Simulation summary

We ran DFT-PBEsol on the cadmium indium arsenide Cd₂InAs (P6₃/mmc) (at 2 GPa) and found that its lattice constant a is 4.731 Å, its lattice constant c is 9.448 Å, its density is 7.518 g/cm³, its mean distance to the nearest neighbour is 2.884 Å and its mean distance from the Cd site to its 11 nearest neighbours is 3.165 Å.